DFT results

| compound | symmetry | case | theory | remark | result |
|---|---|---|---|---|---|
| Si2C | P42/ncm | - | r²SCAN | - | bulk modulus 153 GPa |
| monazite NdVO₄ | - | - | r²SCAN | 4f moments left out | net magnetic moment μ 0.00 μB per atom |
| Be₃TeS₂ | Cmc2₁, orthorhombic | temperature: 300 | r2SCAN+rVV10 | - | lattice thermal conductivity along the most conductive direction at 300 K (BTE, r2SCAN) 35.72 W/m·K; average lattice thermal conductivity κ_L at 300 K without isotope scattering (Boltzmann transport equation, r2SCAN) 34.61 W/m·K; four-phonon contribution to the total scattering rate of heat-carrying phonons at 300 K (BTE, r2SCAN) 2.9 %; κ-weighted median phonon MFP (r2SCAN, BTE, 300 K) 335.2 nm; r2SCAN phonon thermal conductivity in the a direction at 300 K from Boltzmann transport theory 28.22 W/m·K; b-axis lattice thermal conductivity at 300 K from the Boltzmann transport equation with r2SCAN 30.57 W/m·K |
| Sr₂AuScO₄ | I4/mcm, tetragonal | - | r²SCAN | - | atomic volume 16.5 Å³ per atom |